First-principles data

According to ωB97M-V//r2SCAN+rVV10, HF adsorbed on α-cristobalite SiO<sub>2</sub>(101) with 4.9 Cl per nm² (associative (non-dissociative) adsorption at 0.61 nm⁻²) (remark: not checked against measurements) has a ΔE<sub>ads</sub> (negative means binding) of -0.24 eV.